Simulation summary

| Formula | Symmetry | Functional | Shear modulus [GPa] | Young's modulus [GPa] |
|---|---|---|---|---|
| CaAg6Ge2 | P4/mmm | r2SCAN+rVV10 | 27 | 74 |
| Ag2HgSiS4 | Pmn21, orthorhombic | r2SCAN+rVV10 | 14 | 40 |
| Sr2IrGa | R3m, rhombohedral | r2SCAN meta-GGA | 10 | 26 |
| Li2BaPt | Pmmn, orthorhombic | r2SCAN meta-GGA | 15 | 40 |
| Ba2CuIrO6 | I4/m, tetragonal | r2SCAN meta-GGA | 54 | 141 |
| In2F3 | C2/m, monoclinic | r2SCAN+rVV10 | 19 | 48 |
| La6Ir2O | P21/c, monoclinic | r2SCAN meta-GGA | 20 | 52 |
| CsCl-type LuAu | - | r2SCAN meta-GGA | 41 | 109 |
| Ca3Ga11 | Immm, orthorhombic | r2SCAN+rVV10 | 18 | 49 |
| NdPdBi2 | P4/nmm, tetragonal | r2SCAN+rVV10 | 26 | 70 |
| CaNb4O6 | P4/mmm, tetragonal | r2SCAN meta-GGA | 98 | 254 |
| MnP-type CrP | - | DFT (PBEsol) | 150 | 367 |